DFT results

aluminum indium gallium antimonide (AlInGa2Sb4) in P3m1, trigonal, 1/1 superlattice | MACE-MPA-0 (machine-learned potential) | Voigt–Reuss–Hill shear modulus 23.26 GPa | E_Hill 59.86 GPa | C11 79.02 GPa | C12 35.17 GPa | C13 25.54 GPa | C33 91.09 GPa
TaNbW4 in Cmme, 2 + 2 superlattice | MACE-MPA-0 (machine-learned potential) | Voigt–Reuss–Hill shear modulus 115.1 GPa | E_Hill 308.2 GPa | Poisson's ratio νH in the Hill approximation 0.339 | longitudinal wave speed cL in a polycrystal 5.326 km/s | speed of sound (shear waves, polycrystal) 2.626 km/s | Debye temperature (elastic) 343.1 K
tungsten sulfide selenide (WSeS) in P-6m2, hexagonal, 2/2 superlattice | PET-OMat-S+D3(BJ) (machine-learned potential) | Voigt–Reuss–Hill shear modulus 39.20 GPa | E_Hill 96.02 GPa | Poisson's ratio νH in the Hill approximation 0.225
AlGaNP in Pc, 2 + 2 superlattice | PET-MAD-S 1.6 (machine-learned potential) | Voigt–Reuss–Hill shear modulus 64.25 GPa | E_Hill 162.4 GPa | Poisson's ratio νH in the Hill approximation 0.264 | empirically predicted hardness HV 9.702 GPa | longitudinal wave speed cL in a polycrystal 7.202 km/s | speed of sound (shear waves, polycrystal) 4.079 km/s
In2GaP2Sb in P3m1, trigonal | PET-OMat-S (machine-learned potential) | Voigt–Reuss–Hill shear modulus 24.11 GPa | E_Hill 62.05 GPa | C11 77.52 GPa | C12 31.07 GPa | C13 29.05 GPa | C33 106.9 GPa
Ta2HfNbV2C4 in Pm, 1 + 1 superlattice | MACE-MPA-0 (machine-learned potential) | Voigt–Reuss–Hill shear modulus 109.7 GPa | E_Hill 287.3 GPa | Poisson's ratio νH in the Hill approximation 0.309 | longitudinal wave speed cL in a polycrystal 6.128 km/s | speed of sound (shear waves, polycrystal) 3.221 km/s | Debye temperature (elastic) 464.6 K
FeNiSeTe in P-6m2, hexagonal, 2/2 superlattice | PET-OMat-S (machine-learned potential) | Voigt–Reuss–Hill shear modulus 16.81 GPa | E_Hill 46.84 GPa | C11 103.3 GPa | C12 63.86 GPa | C13 56.08 GPa | C33 100.7 GPa
Ta2Nb2AsP3 in Pm, 2 + 2 superlattice | MACE-MPA-0 (machine-learned potential) | Voigt–Reuss–Hill shear modulus 116.1 GPa | E_Hill 294.1 GPa | Poisson's ratio νH in the Hill approximation 0.266 | longitudinal wave speed cL in a polycrystal 6.262 km/s | speed of sound (shear waves, polycrystal) 3.534 km/s | Debye temperature (elastic) 464.7 K
ordered AlAs0.5P0.5 in R3m, rhombohedral, 1/1 superlattice | SevenNet-0 (machine-learned potential) | Voigt–Reuss–Hill shear modulus 36.18 GPa | E_Hill 94.72 GPa | Poisson's ratio νH in the Hill approximation 0.309 | empirically predicted hardness HV 5.463 GPa | longitudinal wave speed cL in a polycrystal 6.605 km/s | speed of sound (shear waves, polycrystal) 3.472 km/s
Y2Nb2N4SeS in P-6m2, hexagonal, 1/1 superlattice | PET-MAD-S 1.6 (machine-learned potential) | Voigt–Reuss–Hill shear modulus 51.45 GPa | E_Hill 138.9 GPa | C11 227.4 GPa | C12 155.7 GPa | C13 94.75 GPa | C33 246.2 GPa
WGeSi in I4mm, tetragonal | SevenNet-l3i5 (machine-learned potential) | Voigt–Reuss–Hill shear modulus 94.17 GPa | E_Hill 246.6 GPa | C11 300.8 GPa | C12 235.0 GPa | C13 94.46 GPa | C33 494.8 GPa
HfZrSnSiO8 in Pmm2, orthorhombic, 2/2 superlattice | MACE-MPA-0 (machine-learned potential) | Voigt–Reuss–Hill shear modulus 56.65 GPa | E_Hill 154.9 GPa | Poisson's ratio νH in the Hill approximation 0.368 | longitudinal wave speed cL in a polycrystal 6.688 km/s | speed of sound (shear waves, polycrystal) 3.060 km/s | Debye temperature (elastic) 442.9 K
Cd4TeSSe2 in P3m1, trigonal, 1/1 superlattice | Stillinger-Weber (force field) | Voigt–Reuss–Hill shear modulus 28.34 GPa | E_Hill 71.72 GPa | C11 87.91 GPa | C12 32.30 GPa | C13 30.04 GPa | C33 97.93 GPa
ScInAlGaO6 in R3, rhombohedral, 1/1 superlattice | MACE-MPA-0 (machine-learned potential) | Voigt–Reuss–Hill shear modulus 81.98 GPa | E_Hill 210.8 GPa | C11 325.1 GPa | C12 146.5 GPa | C13 87.64 GPa | C33 225.7 GPa
B3 aluminum monophosphide | PBEsol | Voigt–Reuss–Hill shear modulus 45.75 GPa | E_Hill 116.8 GPa | C11 128.0 GPa | C12 66.38 GPa | C44 59.66 GPa | Poisson's ratio νH in the Hill approximation 0.276
InGaSeS in Pm, monoclinic, 1/1 superlattice | PET-OMAD-S (machine-learned potential) | Voigt–Reuss–Hill shear modulus 20.21 GPa | E_Hill 49.56 GPa | ω_max(Γ) of the simulation cell 331.0 1/cm | Poisson's ratio νH in the Hill approximation 0.226 | longitudinal wave speed cL in a polycrystal 3.244 km/s | speed of sound (shear waves, polycrystal) 1.929 km/s
GeSi2 in I41/amd, tetragonal | GFN1-xTB (tight binding) | Voigt–Reuss–Hill shear modulus 41.06 GPa | E_Hill 104.8 GPa | C11 139.8 GPa | C12 37.73 GPa | C13 58.42 GPa | C33 115.7 GPa
MnCo3 in Pmm2 | MEAM (force field) | Voigt–Reuss–Hill shear modulus 70.55 GPa | E_Hill 188.1 GPa | ω_max(Γ) of the simulation cell 263.6 1/cm
BeBrCl in Ima2, orthorhombic, 1/1 superlattice | r2SCAN+rVV10 | Voigt–Reuss–Hill shear modulus 8.12 GPa | E_Hill 20.16 GPa | Poisson's ratio νH in the Hill approximation 0.241
FeCoPd in P3m1 | EAM (force field) | Voigt–Reuss–Hill shear modulus 52.78 GPa | E_Hill 143.1 GPa | C11 263.9 GPa | C12 130.5 GPa | C13 106.0 GPa | C33 275.1 GPa
iron manganese cobalt boride (Fe2MnCoB4) in Pm, monoclinic, 1/1 superlattice | PET-OMat-S (machine-learned potential) | Voigt–Reuss–Hill shear modulus 146.6 GPa | E_Hill 367.9 GPa | ω_max(Γ) of the simulation cell 747.5 1/cm | Poisson's ratio νH in the Hill approximation 0.255 | longitudinal wave speed cL in a polycrystal 8.001 km/s | speed of sound (shear waves, polycrystal) 4.588 km/s
Sc2AlGaN4 in P3m1, 1 + 1 superlattice | PET-OMAD-S (machine-learned potential) | Voigt–Reuss–Hill shear modulus 61.91 GPa | E_Hill 164.3 GPa | C11 258.4 GPa | C12 118.0 GPa | C13 119.1 GPa | C33 203.0 GPa
ThNBr in P4/nmm | r²SCAN | Voigt–Reuss–Hill shear modulus 28.42 GPa | E_Hill 67.50 GPa | C11 163.7 GPa | C12 48.47 GPa | C13 24.83 GPa | C33 13.99 GPa
intermetallic ZrTiTa2W2 in Pmma, orthorhombic, 1/1 superlattice | EAM (force field) | Voigt–Reuss–Hill shear modulus 77.20 GPa | E_Hill 203.3 GPa